Computed values

crystal, space group, theory, remark, highest phonon wavenumber at q = 0 (without LO–TO splitting) [cm⁻¹]
Ni5Al, P-62m, PBEsol, without LO-TO splitting, 346